We ran DFT (PBE) on tetragonal MoGe2 (under biaxial strain of +1% in the (001) plane) (remark: without LO-TO splitting) and found that its top optical phonon is 257 cm-1.